Simulation summary

We ran GGA-PBEsol on AlPdY2 (Amm2) and found that its electronic density of states near the Fermi level (within about 0.4 eV) is 0.943 states/eV per atom. We ran LDA (VWN) on GaCo3Sc4 (P4/mmm) and found that its electronic density of states near the Fermi level (within about 0.4 eV) is 0.602 states/eV per atom and its largest local spin magnetic moment μ_spin is 0.000 Bohr magnetons. When Ni2CoFeZr2Hf2 (Amm2) (1/1 superlattice) is calculated with rMS-RPBEl, the electronic density of states near the Fermi level (within about 0.4 eV) is 0.811 states/eV per atom. We ran DFT-LDA on L12 AgPt3 and found that its electronic density of states near the Fermi level (within about 0.4 eV) is 0.923 states/eV per atom. When Pt6FeCr (P4/mmm) (1/1 superlattice) is calculated with WC, the electronic density of states near the Fermi level (within about 0.4 eV) is 1.131 states/eV per atom, the spin polarization ratio near the Fermi energy is 18.61 % and the largest local spin magnetic moment μ_spin is 3.341 Bohr magnetons. We ran PBEsol+SOC on Cu2LaMg (P63/mmc) and found that its electronic density of states near the Fermi level (within about 0.4 eV) is 0.687 states/eV per atom. We ran HSE06 hybrid DFT on MoPt2-type Pt2V and found that its electronic density of states near the Fermi level (within about 0.4 eV) is 0.498 states/eV per atom, its Hill shear modulus is 122.1 GPa, its modulus of elasticity (Hill average) is 319.5 GPa, its Poisson's ratio (Hill) is 0.309, its longitudinal sound speed in the polycrystalline material is 5.071 km/s and its speed of sound (shear waves, polycrystal) is 2.667 km/s. When LaRuIrAsSi (P4mm) (1 + 1 superlattice) is calculated with HSE06 hybrid DFT, the electronic density of states near the Fermi level (within about 0.4 eV) is 0.320 states/eV per atom. We ran AM05 on ScCd2N (R-3m) and found that its electronic density of states near the Fermi level (within about 0.4 eV) is 0.701 states/eV per atom. When BiIn2Ni2Co2Sb (Pm) (1/1 superlattice) is calculated with GGA-PBEsol, the electronic density of states near the Fermi level (within about 0.4 eV) is 0.753 states/eV per atom. When RuCo3Y2Si2Ge2 (Pm) (2/2 superlattice) is calculated with GGA-PBEsol, the electronic density of states near the Fermi level (within about 0.4 eV) is 0.617 states/eV per atom and the spin polarization ratio near the Fermi energy is 6.10 %. We ran DFT-LDA on Al2Ag2La (I4/mmm) and found that its electronic density of states near the Fermi level (within about 0.4 eV) is 0.647 states/eV per atom. We ran GGA-PBEsol on SnPbTe2 (P-6m2) (2 + 2 superlattice) and found that its electronic density of states near the Fermi level (within about 0.4 eV) is 0.172 states/eV per atom. We ran GGA-PBEsol on Ga3BaGe (I4mm) and found that its electronic density of states near the Fermi level (within about 0.4 eV) is 0.318 states/eV per atom. We ran r2SCAN meta-GGA on Hf2CoPd (Amm2) and found that its electronic density of states near the Fermi level (within about 0.4 eV) is 0.692 states/eV per atom. We ran rSCAN on C11b Cr2Al (I4/mmm) and found that its electronic density of states near the Fermi level (within about 0.4 eV) is 0.718 states/eV per atom. We ran DFT-LDA on Ta2Ti2C3 (C2/m) and found that its electronic density of states near the Fermi level (within about 0.4 eV) is 0.375 states/eV per atom. When VRu2Zn (Fm-3m) is calculated with GGA-PBEsol, the electronic density of states near the Fermi level (within about 0.4 eV) is 0.821 states/eV per atom. When Zn2CuPtLa (P4/nmm) is calculated with mBEEF, the electronic density of states near the Fermi level (within about 0.4 eV) is 0.549 states/eV per atom. When A15 Nb3Sb is calculated with LAK, the electronic density of states near the Fermi level (within about 0.4 eV) is 0.612 states/eV per atom. When AgPdRhHf (Pmmm) is calculated with GGA-PBEsol, the electronic density of states near the Fermi level (within about 0.4 eV) is 0.297 states/eV per atom and the maximum phonon frequency at Γ (simulation cell) is 218.6 cm^-1. We ran r2SCAN meta-GGA on GaCuHf (P63/mmc) and found that its electronic density of states near the Fermi level (within about 0.4 eV) is 0.578 states/eV per atom. We ran AM05 on Al3RuLa (Pm-3m) and found that its electronic density of states near the Fermi level (within about 0.4 eV) is 0.314 states/eV per atom. When ordered ZnPbP0.5Sb0.5Bi (P1) is calculated with GGA-PBEsol, the electronic density of states near the Fermi level (within about 0.4 eV) is 0.246 states/eV per atom. When MnP-type PtSi is calculated with HSE06 hybrid DFT, the electronic density of states near the Fermi level (within about 0.4 eV) is 0.188 states/eV per atom. When NiPt2Ta (I4/mmm) is calculated with GGA-PBEsol, the electronic density of states near the Fermi level (within about 0.4 eV) is 0.486 states/eV per atom. When GaPtMg (P63/mmc) is calculated with DFT-LDA, the electronic density of states near the Fermi level (within about 0.4 eV) is 0.307 states/eV per atom. When MgSr2Ba (P4mm) is calculated with HSE06 hybrid DFT, the electronic density of states near the Fermi level (within about 0.4 eV) is 0.976 states/eV per atom, the Hill shear modulus is 9.05 GPa, the modulus of elasticity (Hill average) is 22.10 GPa, the C11 is 24.49 GPa, the C12 is 5.43 GPa and the C13 is 10.05 GPa. When NbTe2 (P-6m2) is calculated with HSEsol, the electronic density of states near the Fermi level (within about 0.4 eV) is 0.661 states/eV per atom. We ran GGA-PBEsol on ordered V3Al0.5Ga0.5 (Pm-3) (1/1 superlattice) and found that its electronic density of states near the Fermi level (within about 0.4 eV) is 1.480 states/eV per atom, its spin polarization ratio near the Fermi energy is -1.98 % and its largest local spin magnetic moment μ_spin is 0.077 Bohr magnetons. When Cu2AgBr4 (P-42m) is calculated with vdW-DF3-opt2, the electronic density of states near the Fermi level (within about 0.4 eV) is 0.917 states/eV per atom. We ran HISS on ordered YSn0.5Ge0.5 (Amm2) (3/3 superlattice) and found that its electronic density of states near the Fermi level (within about 0.4 eV) is 0.413 states/eV per atom.